{"formula": "Br5Cs2OPa", "sg": "I4mm", "xc": "r2SCAN+rVV10", "distance to the next valence band [eV]": 0.00}
{"formula": "K3YBi2S6", "sg": "C2/m", "xc": "r2SCAN+rVV10", "distance to the next valence band [eV]": 0.18}
{"formula": "AsGeNSr2", "sg": "P2_1/m", "xc": "DFT (r2SCAN)", "distance to the next valence band [eV]": 0.44}
{"formula": "BaMgH3F", "sg": "Cmcm", "xc": "DFT (r2SCAN)", "distance to the next valence band [eV]": 1.67}
{"formula": "AlO8Sr4Ta", "sg": "Cmmm", "xc": "DFT (r2SCAN)", "distance to the next valence band [eV]": 0.06}
{"formula": "F13KSb4", "sg": "I4/m", "xc": "r2SCAN+rVV10", "distance to the next valence band [eV]": 0.05}
{"formula": "Cs3SbSe3", "sg": "P2_13", "xc": "r2SCAN+rVV10", "distance to the next valence band [eV]": 0.00}
{"formula": "C14H18O2", "sg": "P-1", "xc": "r2SCAN+rVV10", "distance to the next valence band [eV]": 0.02}
{"formula": "PbS4SiSr", "sg": "P2_1/m", "xc": "r2SCAN+rVV10", "distance to the next valence band [eV]": 0.03}
{"formula": "Br6DyKMg", "sg": "P-31c", "xc": "r2SCAN+rVV10", "distance to the next valence band [eV]": 0.00}
{"formula": "SrHf(AsO4)2", "sg": "P-3", "xc": "DFT (r2SCAN)", "distance to the next valence band [eV]": 0.26}
{"formula": "C7H11Cl3O", "sg": "P-1", "xc": "r2SCAN+rVV10", "distance to the next valence band [eV]": 0.07}
{"formula": "C10H11BrN4", "sg": "P-1", "xc": "r2SCAN+rVV10", "distance to the next valence band [eV]": 0.20}
{"formula": "CsLi2P", "sg": "Pmmn", "xc": "r2SCAN+rVV10", "distance to the next valence band [eV]": 0.14}
{"formula": "DyO2SeTb", "sg": "P3m1", "xc": "DFT (r2SCAN)", "distance to the next valence band [eV]": 0.00}
{"formula": "KCeBr5", "sg": "C2/c", "xc": "r2SCAN+rVV10", "distance to the next valence band [eV]": 0.02}